According to the study of a defect (r2SCAN+rVV10, along one configuration coordinate), a Ge-on-As substitution in LiBeB₅As (No. 12) has a RT width of the acceptor PL band of 0.29 eV and a defect Huang-Rhys factor S of 2.4.
At the r2SCAN level, Hg₆SnAs₂S₂F₆ (No. 156) shows a rigidity modulus of 3 GPa and a Young's modulus E of 10 GPa.
At the r2SCAN level, the (112) surface plane of Mn-Fe-Al compound MnFe₅Al₂ (No. 115) shows a γ_surf of 1.78 J/m².
According to r2SCAN, SrCa2B12O21 (Pmn21) has a magnetic moment of 0.00 μ_B/atom.